Task: estimate the the study of a defect (r²SCAN+rVV10, against HSE06's band edges) result for a H_i center in Al6GaSb7 (P6_3).
Answer: defect formation enthalpy at mid-gap EF under the growth conditions most favourable to the defect 1.60 eV

Q: What does r2SCAN meta-GGA give for the Al2HfGe2 (01-11) surface (P-3m1)?
A: The specific surface energy is 0.7 J m-2.

Q: What does r²SCAN+rVV10 give for Sn15AlCd7MoMg8As32 (P-4) (remark: the magnetic order is undecided)?
A: The magnetization M is 0.0 μB/atom.

Task: estimate the r2SCAN meta-GGA result for Sn2Zr2Y3Sb (Cmcm).
Answer: shear elastic modulus 53 GPa and elastic modulus 132 GPa

Task: estimate the r²SCAN+rVV10 result for Ca2Rb3F7 (I4/mmm).
Answer: crystallographic density Dx 3.53 g/cm^3 and atomization energy per atom 4.71 eV per atom

Task: estimate the GGA-PBEsol result for PdMgTe (F-43m).
Answer: shear elastic modulus 26 GPa and elastic modulus 72 GPa

Q: What does r2SCAN meta-GGA give for the (11-23) surface of ScCrO3 (R3c) (remark: may be polar)?
A: The specific surface energy is 1.9 J m-2.

Task: estimate the r²SCAN+rVV10 result for Cs8S4H7Se3F (Pm).
Answer: bulk modulus B0 15 GPa

Q: What does r²SCAN+rVV10 give for Be2CuP2N5 (Cmc2_1)?
A: The shear elastic modulus is 150 GPa and the elastic modulus is 371 GPa.

Q: What does r²SCAN+D4 give for As4S30 (P1)?
A: The shear elastic modulus is 3 GPa and the elastic modulus is 8 GPa.

Task: estimate the r²SCAN+U+rVV10 result for CoCrO4 (P622).
Answer: magnetization M 0.0 μB/atom

Task: estimate the r²SCAN+rVV10 result for ordered Cd0.8Zn0.2O (Cmc2_1).
Answer: heat of formation -1.3 eV per atom

Task: estimate the r2SCAN meta-GGA result for the MoNb3BS4 (310) surface (I4/mcm).
Answer: work function Φ 5.5 eV

Q: What does DD-RSH-CAM with spin-orbit coupling give for Bi2Ca6S9 (C2/c)?
A: The computed bandgap is 1.5 eV.

Q: What does HSE06 hybrid DFT give for Zn8MgGeF20 (C2/m)?
A: The computed bandgap is 4.6 eV.

Task: estimate the r²SCAN+rVV10 result for the Zn2TlLiO4 (110) surface (Pmn2_1).
Answer: ionization potential (semilocal DFT) 6.29 eV and depth of the conduction band minimum below the vacuum level in semilocal DFT 5.54 eV

Q: What does r²SCAN+rVV10 give for Ca2Li2SiTe (Pmc2_1)?
A: The bulk modulus B0 is 36 GPa.

Q: What does r²SCAN+rVV10 give for PtSrSb (P-6m2)?
A: The heat of formation is -1.1 eV per atom.

Task: estimate the r²SCAN0 result for ThMg16Si7O32 (I-42m).
Answer: magnetization M 0.0 μB/atom

Q: What does r²SCAN+rVV10 give for ordered Ba0.5Ca0.5YF5 (Cmc2_1)?
A: The crystallographic density Dx is 4.74 g/cm^3, the signed distance to the hull of all other phases (positive above) is 21 meV per atom and the atomization energy per atom is 5.99 eV per atom.

Task: estimate the r2SCAN meta-GGA result for Ti6In2N7 (P-3m1).
Answer: magnetization M 0.0 μB/atom

Q: What does r2SCAN meta-GGA give for Zr11N12 (P-3m1)?
A: The heat of formation is -1.9 eV per atom.

Task: estimate the r2SCAN meta-GGA result for CsSc4FeIrTe2 (P4/mmm) (no spin).
Answer: crystallographic density Dx 5.69 g/cm^3, atomization energy per atom 4.61 eV per atom and total density of states (TDOS) at EF 0.328 per eV per atom

Task: estimate the r2SCAN meta-GGA result for the AlRe4WV2 (112) surface (I4/mmm).
Answer: specific surface energy 3.6 J m-2

Q: What does r²SCAN+rVV10 give for GaC2H6TeCl (P1)?
A: The magnetization M is 0.0 μB/atom.

Q: What does r2SCAN meta-GGA give for the V7HfGd7SiO32 (100) surface (I222)?
A: The specific surface energy is 0.9 J m-2.

Task: estimate the GGA-PBEsol result for the Al2GaScCa4O10 (010) surface (P2_1/c).
Answer: specific surface energy 1.3 J m-2

Q: What does r2SCAN meta-GGA give for MgZn4S5 (Pmn21)?
A: The mean atomic volume is 19 Å3/atom.

Q: What does r2SCAN meta-GGA give for In4CuNi23Ta2Te4 (Amm2)?
A: The heat of formation is -0.2 eV per atom.

Task: estimate the r2SCAN meta-GGA result for the Sn6PdPr2 (131) surface (Cmmm).
Answer: work function Φ 3.9 eV

Task: estimate the r²SCAN+rVV10 result for In3Zr4K (P-4m2).
Answer: heat of formation -0.2 eV per atom

Task: estimate the r2SCAN meta-GGA result for NbBe4NaO7 (P6_3mc).
Answer: mean atomic volume 9 Å3/atom